Computed values

Calculations on gaseous Pt(O2CH)⁻ (singlet, rearranged, anion of: (formato)platinum) with r2SCAN-D4//ωB97X-D3(BJ) yield an electronic energy of the triplet state with respect to the singlet state of 0.36 eV.
Calculations on gaseous Hf(tBu)Cl3 (name: (tert-butyl)trichlorohafnium) with binary-encounter-Bethe (BEB) theory on Hartree-Fock orbitals with an ωB97M-V threshold (remark: not checked against measurements; Hartree-Fock's electronic state may differ from DFT's) yield a Maxwell-averaged electron ionisation rate coefficient ⟨σv⟩ at T<sub>e</sub> = 2 eV of 4e-16 m³/s, a Maxwell-averaged electron ionisation rate coefficient ⟨σv⟩ at T<sub>e</sub> = 3 eV of 3.6e-15 m³/s, a Maxwell-averaged electron ionisation rate coefficient ⟨σv⟩ at T<sub>e</sub> = 5 eV of 2.7e-14 m³/s and a Maxwell-averaged electron ionisation rate coefficient ⟨σv⟩ at T<sub>e</sub> = 10 eV of 1.5e-13 m³/s.
Calculations on thermal-mode ALD of NbSi<sub>2</sub>, step 1 NbI<sub>5</sub>, step 2 SiH<sub>4</sub>, step 3 H<sub>2</sub>, on the Si-terminated NbSi<sub>2</sub>(10-12) growth surface (doses: 10 Pa for 2 s then 100 Pa for 10 s then 100 Pa for 10 s, with 5 s purges) with a mean-field microkinetic model on rev-vdW-DF2 (worse than guessing on published processes) (remark: this model missed its lab check; saturation is unsure, as dense layers rebuild the surface; rests on which adsorbates are assumed to crowd each other; the precursor may go on decomposing, so the real window may end far lower; by-products leave only because the model's crowding weakens their binding; near this end, the outcome rests on a by-product's vapour pressure, which is very unsure; near this end, growth may be false, as a reactant would probably just condense) yield an ALD window start temperature (temperature scan 50 to 400 °C) of 75 °C.
With DFT-r2SCAN, we obtain for an O atom (bonded to 2 Ga and 1 Zn; 3.72 Å from the defect) at an O vacancy (charge +2; the missing O was bonded to 4 Zn; nearest metals Zn at 2.3 Å, Zn at 2.7 Å, Zn at 2.8 Å, Zn at 3.4 Å and Zn at 3.7 Å) in a-Ga-Zn-O (cation ratio Ga:Zn = 1:5) (remark: not checked against measurements; a learned potential made the glass; without the cell's charged background, about 0.2 eV higher per unit of positive charge; with the core hole its sign may differ) an initial-state chemical shift of the O 1s binding energy from its mean in the defect-free film of 0.20 eV and a ΔE<sub>B</sub>(O 1s, initial state) with respect to the same site in the defect-free cell of -0.02 eV.
Calculations on a C atom occupying an O lattice site in cubic scandium oxide (space group Ia-3) with DFT-r2SCAN (remark: the spin is unsure; this charge state isn't settled) yield a μ_C in the PAW sphere at defect charge state q = +3 of 0.39 Bohr magnetons, a μ_C in the PAW sphere at defect charge state q = +2 of 0.68 Bohr magnetons, a μ_C in the PAW sphere at defect charge state q = +1 of 0.34 Bohr magnetons and a μ_C in the PAW sphere at defect charge state q = -1 of 0.36 Bohr magnetons.
With r2SCAN on r2SCAN+rVV10 geometries, we obtain for one H2O molecule in non-crystalline ZrO<sub>2</sub> (deepest energy well in a single cell, centered 2.12 Å from the closest atom of the undisturbed matrix, with a closest contact of 1.31 Å between H and O) (remark: not checked against measurements; a learned potential made the glass; bonds of the glass change; for the intact gas, which may also react with the glass) an insertion energy (from the gas phase, negative when bound) of -0.72 eV.
With CCSD(T)//ωB97X-D3(BJ), we obtain for the gas-phase ion-pair formation e⁻ + PH(NHMe)2 → PH(NHMe)⁻ + NHMe⁺ (rearranged) + e⁻ (remark: not checked against measurements) a minimum energy thermochemically required for the reaction at 0 K of 8.42 eV.
Calculations on Pt5AgSi (space group P4/mmm) with r2SCAN with spin–orbit coupling + Boltzmann transport (remark: the same calculation in r2SCAN missed its lab check) yield a phonon-limited electrical resistivity along a at 373 K of 19.4 μΩ·cm, a ρ<sub>c</sub>(373 K), phonon-limited of 32.1 μΩ·cm and a direction-averaged phonon-limited resistivity at 373 K of 22.4 μΩ·cm.
Calculations on a surface Al atom (bonded to 5 O; 0.6 Å below the adsorbate-free surface's top heavy atom) beside reacted ZnEt2 (split into C2H5Zn (on O) and C2H5 (on Al)) on clean α-Al<sub>2</sub>O<sub>3</sub>(0001) surface (adsorbed at an areal density of 0.73/nm²) with HSE06 ΔSCF on r2SCAN+rVV10 geometries (remark: its lab check passed, but had no case like this; its calibration, in a metal, may not carry over; other products may be lower) yield an Al 2p3/2 core-level binding energy (CLBE, from the surface's pre-adsorption vacuum level, aligned to one measured peak) of 78.50 eV.
With RPBE//rev-vdW-DF2, we obtain for the reaction SiH3* → SiH2* + H* on Co/Si-terminated CoSi2(110) (remark: not checked against measurements) a surface reaction energy ΔE, each adsorbate in its own cell of 0.06 eV.
Calculations on the reaction Ta(N(CH3)2)2(NH2)* → Ta(N(CH3)2)2(NH)* + H* on N-terminated ε-TaN(10-11) with rev-vdW-DF2 (remark: this method missed its lab check) yield an activation energy (E<sub>a</sub>) relative to the adsorbed reactant state of 0.84 eV.
Calculations on an O self-interstitial next to a Hf atom occupying an In lattice site in bixbyite indium oxide (charge -1, on the In site with 6 O at 2.13 to 2.23 Å, atom: O with 1 Hf at 2.02 Å, 3 In at 2.14 to 2.38 Å and 4 O at 2.46 to 2.58 Å, part of the defect) with HSE06 ΔSCF on r2SCAN geometries (remark: such values missed their lab check) yield an O 1s core-level shift relative to the perfect crystal of -1.47 eV.
Calculations on an Y atom occupying a Ga lattice site in β-gallium oxide (space group C2/m) (charge-state-specific ground-state geometry) with DFT-HSE06 (remark: not checked against measurements) yield a formation energy relative to the unstrained crystal at -1.5% hydrostatic volume strain, defect charge 0 of 220 meV, a formation energy relative to the unstrained crystal at +1.5% hydrostatic volume strain, defect charge 0 of -217 meV, a change in defect formation energy at -2% biaxial strain in the (001) plane for charge state 0 of 452 meV, a change in defect formation energy at +2% biaxial strain in the (001) plane for charge state 0 of -463 meV, a formation energy change ΔE<sub>form</sub> of the defect in charge state 0 (uniaxial stress ∥ [100], -1% strain) of 48 meV and a formation energy change ΔE<sub>form</sub> of the defect in charge state 0 (uniaxial stress ∥ [100], +1% strain) of -48 meV.
With scalar-relativistic r2SCAN, we obtain for an isolated pair of neutral Sc and Zn atoms (lowest electronic state found, spin-unrestricted) an expectation value of S² at a separation of 1.1 Å of 3.77, an expectation value of S² at a separation of 1.2 Å of 3.77, an expectation value of S² at a separation of 1.3 Å of 3.76, an expectation value of S² at a separation of 1.4 Å of 3.76, an expectation value of S² at a separation of 1.5 Å of 3.76 and an expectation value of S² at a separation of 1.6 Å of 3.75.
With LAK ΔSCF on r2SCAN geometries, we obtain for a Zr atom (bonded to 5 O at 2.04 to 2.15 Å and 2 Pt at 2.83 to 3.41 Å; 2.5 Å into the amorphous ZrO2 from the electrode's outer plane) in a stack of amorphous ZrO<sub>2</sub> MIM capacitor with Pt(111) electrodes (remark: atoms' shifts narrowly missed their lab check; one small model of the interface; the oxide's binding energies are probably too high) a Zr 3d chemical shift with respect to ZrF<sub>4</sub> vapour (solid's binding energy from the Fermi level, vapour's from the vacuum level) of -10.09 eV.
With r2SCAN on r2SCAN+rVV10 geometries, we obtain for a surface In atom (bonded to 4 O, and to Cl of the adsorbate; 1.1 Å below the adsorbate-free surface's top heavy atom) beside intact adsorbed Si2Cl6 on bare amorphous InGaZnO4 (coverage 0.86 per nm²) (remark: one small patch, and a learned potential made the glass; at best metastable, as a reacted form is lower) a ground-state Bader charge of In of 1.86 e and an atoms-in-molecules (AIM) charge on In with the core vacancy present and its charge counted of 2.29 e.
Calculations on C on Si's site next to interstitial Cu in diamond cubic Si (space group Fd-3m) (net spin 1 μB at charge 0 and 0 μB at charge -1, in a metastable form at charge 0) with DD-r2SCAN (remark: one charge is never the lowest (negative U); the pair isn't bound at some charges; such values missed their lab check) yield a Franck–Condon energy E<sub>FC</sub> in final charge state 0, from the ground-state geometry of initial charge state -1 of 0.38 eV and a Franck–Condon energy E<sub>FC</sub> in final charge state -1, from the ground-state geometry of initial charge state 0 of 0.34 eV.
With rev-vdW-DF2, we obtain for AlH(CH<sub>3</sub>)<sub>2</sub>Cl/CoAl(110) with mixed Al/Co termination (remark: this method missed its lab check; some starts fell apart, so it may be short-lived) a ΔE<sub>form</sub> (ref. Al(s), CH<sub>4</sub>(g), HCl(g), H<sub>2</sub>(g)) of -1.76 eV.
Calculations on the gas-phase dissociation Ge(NHMe)(NEtMe) → Ge(NEtMe) + NHMe with B2GP-PLYP-D3(BJ)//ωB97X-D3(BJ) (remark: not checked against measurements) yield a bond dissociation energy (BDE) at 0 K of 3.30 eV.
Calculations on one Re atom on free-standing monolayer 1H-MoS2 with a vacancy of one Mo and three of its S neighbours (cut from the upper face) (where it lands from above, in a periodic sheet of 77 atoms) with HSE06+rVV10 on r2SCAN+rVV10 geometries yield a highest occupied level relative to vacuum on the atom side of -6.03 eV and a LUMO energy relative to the vacuum level on the atom's side of -5.23 eV.
Calculations on an adlayer of CH3C on Ni/Si-terminated NiSi(111) (1.16 nm² cell) with RPBE//rev-vdW-DF2 (remark: not checked against measurements; the surface itself rearranges) yield an adsorbate formation energy averaged over the layer, 6.9 nm⁻², with chemical potentials set by CH<sub>4</sub>(g) and H<sub>2</sub>(g) of 2.58 eV, an adsorbate formation energy averaged over the layer, 8.6 nm⁻², with chemical potentials set by CH<sub>4</sub>(g) and H<sub>2</sub>(g) of 2.87 eV, an adsorbate formation energy averaged over the layer, 9.5 nm⁻², with chemical potentials set by CH<sub>4</sub>(g) and H<sub>2</sub>(g) of 3.02 eV and an adsorbate formation energy averaged over the layer, 10.4 nm⁻², with chemical potentials set by CH<sub>4</sub>(g) and H<sub>2</sub>(g) of 3.20 eV.
With r2SCAN+rVV10, we obtain for h-BN-like AlN with 8.33% Nd substitution on the cation sublattice, layers constrained to be planar (relaxed lattice parameters and positions (zero stress), one Al<sub>44</sub>Nd<sub>4</sub>N<sub>48</sub> SQS, no configurational averaging) (remark: not checked against measurements) a lattice parameter a of 3.359 Å and a unit-cell edge c of 4.307 Å.
Calculations on a recoiling Ge atom in germanium (Ge) (space group Fd-3m) ([-1 0.19 0] recoil in a 144-atom cell at 0 K, 4-fold Ge coordination, launched 47° from the vector to a bonded neighbour, initial line of flight passing 1.5 Å from the Ge atom 4.5 Å ahead) with r2SCAN molecular dynamics (remark: not checked against measurements; from the kinematics of one head-on collision with a free atom) yield an E<sub>min</sub> of H ions to transfer E<sub>d</sub> (any surviving defect) of 365 eV, an E<sub>min</sub> of He ions to transfer E<sub>d</sub> (any surviving defect) of 99.5 eV, an E<sub>min</sub> of B ions to transfer E<sub>d</sub> (any surviving defect) of 43.7 eV, an E<sub>min</sub> of F ions to transfer E<sub>d</sub> (any surviving defect) of 30.0 eV, an E<sub>min</sub> of Ar ions to transfer E<sub>d</sub> (any surviving defect) of 21.5 eV and an E<sub>min</sub> of As ions to transfer E<sub>d</sub> (any surviving defect) of 19.7 eV.
Calculations on an O atom (in Cl3H2HfO3Zr; bonded to Hf and Zr) of the adsorbed product of the step Zr-O-H* + HfCl4 → Zr-O-HfCl3* + HCl (earlier: ZrCl4 binds at O-H and loses Cl as HCl, then H2O replaces the grafted group's Cl with OH, releasing HCl (three times)) on α-cristobalite SiO2(101) with 4.9 single silanols per nm² (coverage 0.61 per nm²) with r2SCAN ΔSCF on r2SCAN+rVV10 geometries (remark: not checked against measurements; the product may have lower forms) yield an O 1s binding energy shift relative to O bonded to 2 H in gas-phase H<sub>2</sub>O of -3.48 eV, an initial-state part of BE(O 1s) − BE(1s of O bonded to 2 H in H<sub>2</sub>O gas) of 0.23 eV and an O 1s final-state shift (screening part only) vs. O bonded to 2 H in H<sub>2</sub>O(g) of -3.71 eV.